{"formula": "hexagonal barium nickel trioxide", "sg": "No. 186", "case": "+2.4% strain along the [1-100] axis, no transverse cell relaxation", "xc": "r2SCAN", "lowest optical phonon at the zone centre (negative if imaginary) [cm⁻¹]": 21.00, "mean electronic relative permittivity": 5.473, "long-wavelength refractive index (mean over directions)": 2.340}
{"formula": "orthorhombic Ga2InCo4Mn", "sg": "No. 47", "xc": "PBEsol", "lowest optical phonon at the zone centre (negative if imaginary) [cm⁻¹]": 79.75}
{"formula": "tetragonal Au2Pt4CdMg5", "sg": "No. 139", "case": "at 5 GPa", "xc": "MACE-MPA-0 (machine-learned potential)", "lowest optical phonon at the zone centre (negative if imaginary) [cm⁻¹]": 60.44}
{"formula": "hexagonal GaNi6Ta", "sg": "No. 187", "xc": "PET-OMat-S (machine-learned potential)", "lowest optical phonon at the zone centre (negative if imaginary) [cm⁻¹]": 101.6}